We ran r²SCAN+rVV10 on CsScIn₂Br₆ in P2₁/c and found that its shortest Sc–Br distance is 2.64 Å, its shortest In–Br distance is 3.08 Å and its shortest Cs–Br distance is 3.56 Å.

When C₃H₇KN₈O₄ in P1̄ is calculated with r²SCAN+rVV10, the shortest O–H distance is 0.97 Å, the shortest N–H distance is 1.02 Å, the shortest C–O distance is 1.23 Å, the shortest O–N distance is 1.29 Å, the shortest C–N distance is 1.31 Å and the N–N nearest-neighbor distance is 1.32 Å.

We ran DFT-r2SCAN on Ca₂Zn₄GaSi₃ in P4̄m2 and found that its shortest Zn–Si distance is 2.38 Å, its shortest Zn–Ga distance is 2.53 Å and its shortest Ca–Si distance is 3.14 Å.

When HfTi₃Sb₂As₂ in P3m1 is calculated with DFT-r2SCAN, the shortest Ti–As distance is 2.55 Å, the shortest Hf–As distance is 2.65 Å and the shortest Ti–Sb distance is 2.82 Å.

We ran DFT-r2SCAN on Ca₂Cu₃Zn in Fmmm and found that its Cu–Cu nearest-neighbor distance is 2.40 Å, its shortest Cu–Zn distance is 2.44 Å and its shortest Ca–Cu distance is 3.09 Å.

We ran r²SCAN+U on Tl₂HgUBr₆ in P1 and found that its shortest U–Br distance is 2.78 Å, its shortest Tl–Br distance is 3.27 Å and its shortest Tl–Hg distance is 3.53 Å.

When Cs2SrH2F2 in I4/mmm is calculated with r²SCAN+rVV10, the shortest Sr–H distance is 2.35 Å, the shortest Sr–F distance is 2.38 Å and the shortest Cs–F distance is 2.85 Å.

We ran DFT-r2SCAN on AgNiSe₂ in R3̄m and found that its shortest Ni–Se distance is 2.47 Å and its shortest Ag–Se distance is 2.83 Å.

When CaLa₂N₂ in Immm is calculated with DFT-r2SCAN, the shortest La–N distance is 2.42 Å and the shortest Ca–N distance is 2.66 Å.

When monoclinic sulfur hexafluoride is calculated with r²SCAN+rVV10, the shortest S–F distance is 1.57 Å.

We ran DFT-r2SCAN on ZrTa₅C₆ in C2/m and found that its shortest Ta–C distance is 2.21 Å and its shortest Zr–C distance is 2.28 Å.

We ran r²SCAN+U on Cr₂RhWO₈ in Cmmm and found that its shortest Cr–O distance is 1.92 Å, its shortest W–O distance is 1.92 Å and its shortest Rh–O distance is 1.95 Å.

When MgCu₈Sn₃ in P3m1 is calculated with DFT-r2SCAN, the Cu–Cu nearest-neighbor distance is 2.49 Å, the shortest Cu–Sn distance is 2.79 Å and the shortest Mg–Cu distance is 2.85 Å.

We ran DFT-r2SCAN on Ba₃Au₂ in R3̄c and found that its shortest Ba–Au distance is 3.31 Å.

When MnRh₆Zn₅ in Cmmm is calculated with DFT-r2SCAN, the shortest Mn–Rh distance is 2.58 Å and the shortest Rh–Zn distance is 2.58 Å.

When BaMgGe in P4/nmm is calculated with DFT-r2SCAN, the shortest Mg–Ge distance is 2.84 Å and the shortest Ba–Ge distance is 3.47 Å.

We ran DFT-r2SCAN on Ni6BP2 in P-62m and found that its shortest Ni–B distance is 2.13 Å and its shortest Ni–P distance is 2.20 Å.

When Hf2PdZnGe2 in Pmc21 is calculated with DFT-r2SCAN, the shortest Zn–Ge distance is 2.51 Å, the shortest Pd–Ge distance is 2.52 Å and the shortest Hf–Ge distance is 2.76 Å.

We ran DFT-r2SCAN on CrNi3Pt4 in I4/mmm and found that its shortest Ni–Pt distance is 2.61 Å and its shortest Cr–Pt distance is 2.66 Å.

We ran DFT-r2SCAN on Rh2Te in Pnma and found that its shortest Rh–Te distance is 2.49 Å.

We ran DFT-r2SCAN on Zr₈Ni₂₁ in P1̄ and found that its Ni–Ni nearest-neighbor distance is 2.36 Å and its shortest Zr–Ni distance is 2.57 Å.

When TiNbZn₂ in P4/mmm is calculated with DFT-r2SCAN, the shortest Nb–Zn distance is 2.79 Å and the shortest Ti–Zn distance is 2.79 Å.

When Sr₃Au₄In₂Ga₂ in P3̄m1 is calculated with DFT-r2SCAN, the shortest Au–Ga distance is 2.67 Å, the shortest Au–In distance is 2.78 Å and the shortest Sr–Au distance is 3.22 Å.

We ran r²SCAN+rVV10 on AlAsS3 in C2/m and found that its shortest As–S distance is 2.23 Å and its shortest Al–S distance is 2.33 Å.